{"compound": "CoNi3", "space_group": "I4/mmm", "method": "r²SCAN", "CIELAB lightness": 85, "a* coordinate in CIELAB color space": 1, "colour coordinate b*": -1, "C*_ab": 1}
{"compound": "Sn3Bi", "space_group": "Fm-3m", "method": "r2SCAN+rVV10", "CIELAB lightness": 92, "a* coordinate in CIELAB color space": 1, "colour coordinate b*": -3, "C*_ab": 4}
{"compound": "Nb2CP", "space_group": "P63/mmc", "method": "r²SCAN", "CIELAB lightness": 76, "a* coordinate in CIELAB color space": 2, "colour coordinate b*": 3, "C*_ab": 4}
{"compound": "In4RuY", "space_group": "Pmma", "method": "r²SCAN", "CIELAB lightness": 79, "a* coordinate in CIELAB color space": 0.00, "colour coordinate b*": 4, "C*_ab": 4}
{"compound": "Pd9Ta2Zn", "space_group": "P4/mmm", "method": "r²SCAN", "CIELAB lightness": 84, "a* coordinate in CIELAB color space": -3, "colour coordinate b*": 3, "C*_ab": 4}
{"compound": "Hf2SiZr", "space_group": "Cmcm", "method": "r²SCAN", "CIELAB lightness": 77, "a* coordinate in CIELAB color space": 4, "colour coordinate b*": 3, "C*_ab": 5}
{"compound": "AmS", "space_group": "Fm-3m", "method": "r²SCAN", "CIELAB lightness": 59, "a* coordinate in CIELAB color space": 3, "colour coordinate b*": 11, "C*_ab": 11}
{"compound": "BaPb2Sb2", "space_group": "R-3m", "method": "r2SCAN+rVV10", "CIELAB lightness": 77, "a* coordinate in CIELAB color space": 0.00, "colour coordinate b*": -6, "C*_ab": 6}
{"compound": "Mg3Pd2RhY3", "space_group": "P-62m", "method": "r²SCAN", "CIELAB lightness": 77, "a* coordinate in CIELAB color space": 9, "colour coordinate b*": 5, "C*_ab": 10}
{"compound": "Al4Au3Ca2Ni", "space_group": "P-4m2", "method": "r²SCAN", "CIELAB lightness": 82, "a* coordinate in CIELAB color space": 2, "colour coordinate b*": 0.00, "C*_ab": 2}
{"compound": "Sr2Cu2Sn", "space_group": "C2/c", "method": "r²SCAN", "CIELAB lightness": 79, "a* coordinate in CIELAB color space": -1, "colour coordinate b*": 7, "C*_ab": 7}
{"compound": "CFeY", "space_group": "Imma", "method": "r²SCAN", "CIELAB lightness": 70, "a* coordinate in CIELAB color space": 3, "colour coordinate b*": 0.00, "C*_ab": 3}
{"compound": "As3Ba2Cu", "space_group": "Fmmm", "method": "r2SCAN+rVV10", "CIELAB lightness": 70, "a* coordinate in CIELAB color space": -2, "colour coordinate b*": -1, "C*_ab": 3}
{"compound": "AlInMg2", "space_group": "R-3m", "method": "r²SCAN", "CIELAB lightness": 93, "a* coordinate in CIELAB color space": -2, "colour coordinate b*": -1, "C*_ab": 3}
{"compound": "PtCu5", "space_group": "Cm", "method": "r²SCAN", "CIELAB lightness": 85, "a* coordinate in CIELAB color space": -1, "colour coordinate b*": 6, "C*_ab": 6}
{"compound": "C", "space_group": "Fmmm", "method": "r2SCAN+rVV10", "CIELAB lightness": 56, "a* coordinate in CIELAB color space": 1, "colour coordinate b*": 1, "C*_ab": 1}
{"compound": "Sc5Rh4Pt", "space_group": "P4/mmm", "method": "r²SCAN", "CIELAB lightness": 73, "a* coordinate in CIELAB color space": 7, "colour coordinate b*": 23, "C*_ab": 24}
{"compound": "GePdY2", "space_group": "Amm2", "method": "r²SCAN", "CIELAB lightness": 75, "a* coordinate in CIELAB color space": -2, "colour coordinate b*": 2, "C*_ab": 3}
{"compound": "CoGa8Sm2", "space_group": "P4/mmm", "method": "r²SCAN", "CIELAB lightness": 83, "a* coordinate in CIELAB color space": 2, "colour coordinate b*": 2, "C*_ab": 3}
{"compound": "GaNi8Sc3", "space_group": "R3m", "method": "r²SCAN", "CIELAB lightness": 80, "a* coordinate in CIELAB color space": 3, "colour coordinate b*": 3, "C*_ab": 4}
{"compound": "LaPd2SiP", "space_group": "I4mm", "method": "r²SCAN", "CIELAB lightness": 72, "a* coordinate in CIELAB color space": -1, "colour coordinate b*": -1, "C*_ab": 1}
{"compound": "Mg5NbRh6", "space_group": "Cmmm", "method": "r²SCAN", "CIELAB lightness": 79, "a* coordinate in CIELAB color space": 0.00, "colour coordinate b*": 1, "C*_ab": 1}
{"compound": "IrMgSiZn", "space_group": "P-6m2", "method": "r²SCAN", "CIELAB lightness": 74, "a* coordinate in CIELAB color space": -2, "colour coordinate b*": 3, "C*_ab": 4}
{"compound": "Ga2La4Si5", "space_group": "P2/m", "method": "r²SCAN", "CIELAB lightness": 76, "a* coordinate in CIELAB color space": 2, "colour coordinate b*": 3, "C*_ab": 3}
{"compound": "Ge2Mn3SiTi3", "space_group": "P-62m", "method": "r²SCAN", "CIELAB lightness": 76, "a* coordinate in CIELAB color space": 8, "colour coordinate b*": 2, "C*_ab": 8}
{"compound": "Ba2SrSiO", "space_group": "P4/mmm", "method": "r2SCAN+rVV10", "CIELAB lightness": 67, "a* coordinate in CIELAB color space": -1, "colour coordinate b*": 0.00, "C*_ab": 1}
{"compound": "Ir4Mo5Ni", "space_group": "P4/mmm", "method": "r²SCAN", "CIELAB lightness": 83, "a* coordinate in CIELAB color space": 1, "colour coordinate b*": -1, "C*_ab": 2}
{"compound": "TiVMoZn", "space_group": "P4mm", "method": "r²SCAN", "CIELAB lightness": 81, "a* coordinate in CIELAB color space": 1, "colour coordinate b*": 1, "C*_ab": 2}
{"compound": "Nb14RhPd", "space_group": "Cmmm", "method": "r²SCAN", "CIELAB lightness": 84, "a* coordinate in CIELAB color space": 0.00, "colour coordinate b*": 7, "C*_ab": 7}
{"compound": "Pd6SbSnTe", "space_group": "I4mm", "method": "r²SCAN", "CIELAB lightness": 84, "a* coordinate in CIELAB color space": 1, "colour coordinate b*": 4, "C*_ab": 4}
{"compound": "Al2ScZn", "space_group": "P4/mmm", "method": "r²SCAN", "CIELAB lightness": 81, "a* coordinate in CIELAB color space": -3, "colour coordinate b*": 0.00, "C*_ab": 3}
{"compound": "Ge3La2PtRh4", "space_group": "P-4m2", "method": "r²SCAN", "CIELAB lightness": 77, "a* coordinate in CIELAB color space": 1, "colour coordinate b*": 6, "C*_ab": 6}